First-principles data

Task: estimate the r2SCAN meta-GGA result for magnesium fluoride [P42/mnm] (rutile-type, [110] uniaxial tension, all other stress components relaxed) (remark: on a k-mesh that may miss the band edges).
Answer: theoretical band gap (at 0% tensile strain) 8.10 eV, theoretical band gap (at 1% tensile strain) 8.07 eV, theoretical band gap (at 2.5% tensile strain) 8.01 eV, theoretical band gap (at 5% tensile strain) 7.90 eV and theoretical band gap (at 7.5% tensile strain) 7.79 eV

Q: What does HSE06 on r2SCAN geometries give for sodium chloride [Fm-3m] (tensile axis ∥ [111], all other σij = 0) (remark: past the first instability in r2SCAN; on a coarse k-mesh that may miss the band edges)?
A: The band gap (at r2SCAN's highest stress) is 3.21 eV.

Q: What does r2SCAN meta-GGA give for aluminum nitride [F-43m] (tensile axis ∥ [111], all other σij = 0) (remark: on a k-mesh that may miss the band edges)?
A: The theoretical band gap (at 0% tensile strain) is 3.93 eV, the theoretical band gap (at 1% tensile strain) is 3.89 eV, the theoretical band gap (at 2.5% tensile strain) is 3.82 eV, the theoretical band gap (at 5% tensile strain) is 3.70 eV, the theoretical band gap (at 7.5% tensile strain) is 3.58 eV and the theoretical band gap (at 10% tensile strain) is 3.48 eV.

Task: estimate the r2SCAN meta-GGA result for cleavage fracture on (100) planes in zinc telluride [F-43m] (cleaved between atomic layers 1.53 Å apart, one surface Zn-terminated and the other Te-terminated) (remark: on a k-mesh that may miss the band edges).
Answer: theoretical band gap (at a rigid opening of 0.15 Å) 1.69 eV, theoretical band gap (at a rigid opening of 0.3 Å) 1.55 eV, theoretical band gap (at a rigid opening of 0.45 Å) 1.36 eV, theoretical band gap (at a rigid opening of 0.6 Å) 1.12 eV, theoretical band gap (at a rigid opening of 0.8 Å) 0.75 eV and theoretical band gap (at a rigid opening of 0.97 Å) 0.38 eV

Task: estimate the HSE06 on r2SCAN geometries result for gallium phosphide [P63mc] (wurtzite phase, under uniaxial tensile stress in the [0001] direction) (remark: on a coarse k-mesh that may miss the band edges).
Answer: band gap (at r2SCAN's highest stress) 0.87 eV

Q: What does HSE06 on r2SCAN geometries give for indium arsenide [F-43m] (biaxial tension, εxx = εyy, σzz = 0, z ⊥ (111)) (remark: on a coarse k-mesh that may miss the band edges)?
A: The band gap (at r2SCAN's highest stress) is 0.00 eV.

Q: What does HSE06 on r2SCAN geometries give for silica [P41212] (tetragonal α-cristobalite, [110] tension, other five stress components relaxed) (remark: the structure may change to another form before the highest stress; past the first instability in r2SCAN; on a coarse k-mesh that may miss the band edges)?
A: The band gap (at r2SCAN's highest stress) is 1.23 eV.

Task: estimate the HSE06 on r2SCAN geometries result for boron arsenide [F-43m] (fully relaxed (110)[1-10] shear deformation) (remark: on a coarse k-mesh that may miss the band edges).
Answer: band gap (at r2SCAN's highest stress) 0.00 eV

Q: What does HSE06 on r2SCAN geometries give for an ordered alloy with Al on 1 of 16 Ge sites in Ge [Fd-3m] (neutral Ge15Al cell of symmetry F-43m, in shear on (111) along [11-2], other stresses relaxed) (remark: on a coarse k-mesh that may miss the band edges)?
A: The band gap (from the highest filled to the lowest empty level, so zero if the guest adds carriers, at r2SCAN's highest stress) is 0.00 eV.

Task: estimate the r2SCAN meta-GGA result for hafnium oxide [Pca21] (polar orthorhombic, axes b < c < a, uniaxial tension along [100], other stresses relaxed) (remark: on a k-mesh that may miss the band edges).
Answer: theoretical band gap (at 0% tensile strain) 4.94 eV, theoretical band gap (at 1% tensile strain) 4.95 eV, theoretical band gap (at 2.5% tensile strain) 4.94 eV, theoretical band gap (at 3.8% tensile strain) 4.94 eV, theoretical band gap (at 4.4% tensile strain) 4.96 eV and theoretical band gap (at 5% tensile strain) 5.01 eV

Task: estimate the HSE06 on r2SCAN geometries result for ScN [Fm-3m] (in tension along [111], other stresses relaxed) (remark: past the first instability in r2SCAN; on a coarse k-mesh that may miss the band edges).
Answer: band gap (at r2SCAN's highest stress) 0.00 eV

Task: estimate the r2SCAN+rVV10 result for tin monoxide [P4/nmm] (litharge structure, in tension along [001], other stresses relaxed) (remark: on a k-mesh that may miss the band edges).
Answer: theoretical band gap (at 13.1% tensile strain) 0.94 eV, theoretical band gap (at 13.8% tensile strain) 0.98 eV, theoretical band gap (at 15% tensile strain) 1.09 eV, theoretical band gap (at 17.5% tensile strain) 1.29 eV and theoretical band gap (at 20% tensile strain) 1.48 eV